orthorhombic Sr-Ni-Ga-Sn compound Sr₂Ni₄Ga₃Sn (C222, No. 21); DFT-HSE06; density of states within about 0.4 eV of the Fermi energy: 0.418 states/eV per atom
RhPtNiGa (F-43m), Cu substituting for Pt, 1 in 8; DFT-r2SCAN; density of states within about 0.4 eV of the Fermi energy: 0.658 states/eV per atom; electron spin polarization in an energy window around EF: -56.49 %; total magnetic moment per cell: 8.467 Bohr magnetons; maximum local spin moment: 0.900 Bohr magnetons
cubic titanium cobalt germanide (Ti₄Co₇Ge₆) (Im-3m, No. 229); TM; density of states within about 0.4 eV of the Fermi energy: 0.785 states/eV per atom
hexagonal hafnium zirconium cobalt antimonide (Hf₃Zr₃CoSb₂) (P-62m, No. 189), Sc-for-Hf substitution (Sc_Hf), 11.1% Sc substitution; DFT-PBEsol; density of states within about 0.4 eV of the Fermi energy: 0.850 states/eV per atom
orthorhombic zirconium zinc oxide (Zr₂ZnO) (Cmcm, No. 63); DFT-HSE06; density of states within about 0.4 eV of the Fermi energy: 0.384 states/eV per atom
L12 CrNi₃; DFT-PBEsol; density of states within about 0.4 eV of the Fermi energy: 1.198 states/eV per atom; electron spin polarization in an energy window around EF: 65.97 %; maximum local spin moment: 2.007 Bohr magnetons
tetragonal Ba-Ga-Sn compound Ba₂Ga₃Sn₅ (P-4m2, No. 115), neutral Ba vacancy (V_Ba), 30-atom simulation cell; DFT-HSE06; density of states within about 0.4 eV of the Fermi energy: 0.351 states/eV per atom
tetragonal yttrium silicide (YSi₃) (I4/mmm, No. 139), Gd-for-Y substitution (Gd_Y) (site 1 of 2), substitution level 1/8; DFT-HSE06; density of states within about 0.4 eV of the Fermi energy: 0.298 states/eV per atom; electron spin polarization in an energy window around EF: 0.14 %; total magnetic moment per cell: 6.984 Bohr magnetons; maximum local spin moment: 7.064 Bohr magnetons
hexagonal titanium molybdenum aluminum nitride (TiMoAlN) (P6₃mc, No. 186), W-for-Mo substitution (W_Mo), substitution level 1/8; DFT-HSE06; density of states within about 0.4 eV of the Fermi energy: 0.441 states/eV per atom
AgZnBi (C2/m); MS-PBEl; density of states within about 0.4 eV of the Fermi energy: 0.247 states/eV per atom
rhombohedral Ba-Au compound Ba₃Au₄ (R-3, No. 148); optB88-vdW; density of states within about 0.4 eV of the Fermi energy: 0.535 states/eV per atom
LaAgGa6 (P4/mmm); r²SCAN+SOC; density of states within about 0.4 eV of the Fermi energy: 0.251 states/eV per atom